crystal, case, functional, remark, "v_doped/v_undoped (conduction band velocity, supercell folding corrected, at the filling level for one electron per dopant)", spectral weight retained by the unfolded CB at the energy that one electron per dopant would fill it to [%], projection of the conduction band onto Ge atoms at the Fermi energy for one electron per dopant atom [%], "site-projected conduction-band weight (replaced atom, before doping, at the level reached with one electron per dopant) [%]"
"4H-SiC:Ge (P63mc, [Ge] = 3.0×10²¹ cm⁻³, 6.25% of Si sites)", "periodically repeated neutral dopants, h site coordinated by 4 C, r2SCAN lattice constants of the pristine host, site symmetry 3m, no SOC", TASK on r2SCAN geometries, "not checked against measurements; another form is close in energy, and other methods may prefer it", 0.97, 98, 3.2, 4.6